Simulation summary

methylated amorphous SiO2 (a model of SiOCH), with 2.8 Si-CH3 and 1.4 OH per nm², carrying the product of O-H* + Ru(C6H6)(chd) → O-Ru(C6H6)(chd·H)*, H2 adsorbed, 1.45 nm² cell / transition-state theory on ωB97M-V//r²SCAN+rVV10 (remark: not checked against measurements; one patch of a glass that a learned potential made; the slab may have a lower form) / 150 °C rate constant for desorption as the intact molecule, as log10(k/s⁻¹) 12.9 / 250 °C rate constant for desorption as the intact molecule, as log10(k/s⁻¹) 12.9 / 350 °C rate constant for desorption as the intact molecule, as log10(k/s⁻¹) 12.8 / 450 °C rate constant for desorption as the intact molecule, as log10(k/s⁻¹) 12.8